DFT results

formula, case, theory, remark, change in energy [meV/Å²]
"MoS2(1L)/Al2Se3(1L) stack (polar Al2Se3, α-In2Se3 prototype)", "2×2 on (√3×√3)R30°, polar layer strained, dipole toward MoS2 minus dipole away from MoS2", rev-vdW-DF2, not checked against measurements; sensitive to the choice of valence shells, 0.33